Computed values

We ran LAK + Landauer transport on NiSi (MnP-type) (111) twin GB with H interstitials (areal solute density 0.88 atoms/nm²) (remark: the same calculation in r2SCAN missed its lab check on pure metals' clean boundaries; may not be converged) and found that its excess specific resistance relative to the clean boundary is 0.030 fΩ m², its specific resistance (resistance × area) is 1.65 fΩ m², its ⟨R⟩, average electron reflection probability is 50.1 % and its areal Landauer conductance is 0.3031 ×10¹⁵ S/m². We ran HSE06 on r2SCAN geometries on an H atom (neighbours Zn at 1.64 Å (which has 3 O), In at 2.06 Å (4 O); nearest O at 2.71 and 2.75 Å) at an O vacancy holding one H (charge +1; as H on metal; the missing O was bonded to 1 In, 1 Ga and 2 Zn; nearest metals Zn at 1.8 Å, In at 2.2 Å, Zn at 2.3 Å, Zn at 3.0 Å and Ga at 3.1 Å) in amorphous InGaZnO4 (cooled at 3 K/ps) (remark: such values missed their lab check, which had only other elements; a learned potential made the glass) and found that its ²H QCC (C_Q) is 0.052 MHz and its asymmetry parameter η of the electric field gradient tensor is 0.52. We ran LAK + Landauer transport on the (10-15) symmetric tilt grain boundary about the [1-210] axis in hcp Ru (remark: the same calculation in r2SCAN missed its lab check) and found that its specific resistance (resistance × area) is 0.694 fΩ m², its ⟨R⟩, average electron reflection probability is 54.8 % and its areal Landauer conductance is 0.7901 ×10¹⁵ S/m². When a Si dangling bond (backed by three O) near the interface of nitrided SiO2 on Si(110) (6.1 Å into the amorphous SiO2 from interface 1) is calculated with HSE06 (remark: one site in one model; a little of the charge lies in the stack's own bands; has a partly filled orbital), the total spin magnetisation in charge state -1 is 0.00 μ_B, the d_min of the Si atom (bond to O, q = -1) is 1.707 Å, the IAO charge of the Si atom, charge state -1 is 0.92 e and the largest atomic Hirshfeld spin population, on Si, charge state -1 is 0.15 μ_B. When the reaction HSCH2CH2SH⁺(g) → CH2CH2SH(g) + SH⁺(g) (parent molecule: 1,2-ethanedithiol) is calculated with ωB97M-V//ωB97X-D3(BJ) (remark: not checked against measurements), the 0 K dissociation energy is 4.99 eV. We ran HSE06 on r2SCAN geometries on an In atom (bonded to 6 O; 3.56 Å from the defect) at interstitial H (charge -1; as H on metal; nearest metals In at 1.8 Å, Zn at 1.8 Å, In at 3.0 Å, Zn at 3.1 Å and Zn at 3.2 Å) in amorphous In-Ga-Zn oxide (In:Ga:Zn = 2:1:2) (remark: such values missed their lab check, which had only other elements; a learned potential made the glass; usually not the lowest form at this charge) and found that its nuclear quadrupole interaction constant C_Q(¹¹⁵In) is -94 MHz. We ran a collision-limit estimate on PBE0-D3(BJ) on the gas-phase reaction GeMe3(nBu) → GeMe3 + nBu (remark: not checked against measurements) and found that its common logarithm of an upper bound on the high-pressure-limit rate constant in s⁻¹ at 200 °C is -14.3, its common logarithm of an upper bound on the high-pressure-limit rate constant in s⁻¹ at 300 °C is -8.3 and its common logarithm of an upper bound on the high-pressure-limit rate constant in s⁻¹ at 400 °C is -4.1. When a pair of neutral Sc and Re atoms in vacuum (spin-polarized (unrestricted), lowest state found) is calculated with scalar-relativistic r2SCAN, the ⟨S²⟩ at 0.7 Å is 0.00, the ⟨S²⟩ at 0.8 Å is 0.00, the ⟨S²⟩ at 0.9 Å is 0.00, the ⟨S²⟩ at 1 Å is 0.00, the ⟨S²⟩ at 1.1 Å is 0.00 and the ⟨S²⟩ at 1.2 Å is 0.00. We ran ωB97M-V//ωB97X-D3(BJ) on the gas-phase dissociation RhCp(NCMe)⁺ → RhCp + MeCN⁺ (NCMe: acetonitrile) (remark: not checked against measurements) and found that its 0 K dissociation energy is 7.29 eV. When a 2-atom Ir cluster on W(110) (lowest heaped or upright form) is calculated with r2SCAN+rVV10, the closest Ir···Ir contact within the cluster is 2.31 Å, the shortest interatomic distance to W in the surface is 2.46 Å, the Q_Bader of the cluster is -0.96 e, the net spin magnetization of the cluster by Hirshfeld partitioning is 1.6 μ_B and the cluster/support interaction energy with the isolated cluster kept at its adsorbed geometry (positive for attraction) is 7.00 eV. When a free-standing ZrO2 slab (parent phase: polar orthorhombic Pca21, orientation: (100), cation layers: 6) (polar axis [001], Cl-substituted surfaces, 1 O per 26 Å² on each face exchanged for 2 Cl apiece) is calculated with r2SCAN+rVV10 (remark: not checked against measurements), the average bond length d_avg of surface O coordinated to 4 metal atoms is 2.20 Å and the avg. Bader charge of surface O (CN = 4) is -1.35 e. We ran HISS on O interstitial in amorphous In-Ga-Zn-O (In:Ga:Zn = 1:2:1) (at a site where it rests at charge 0 as a peroxide ion, with O bonded to Zn at 2.04 Å, Zn at 2.04 Å, Zn at 2.05 Å, and O bonded to Ga at 2.01 Å, In at 2.20 Å) (remark: a learned potential made the glass; not checked against measurements, and a related check on crystals missed; a single hole may be bound too weakly; one site in one model; includes a lasting rearrangement of the glass) and found that its trap depth E_c − E_t (1-/2-) is 2.06 eV and its trap level E_t − E_v (1-/2-) is 1.57 eV.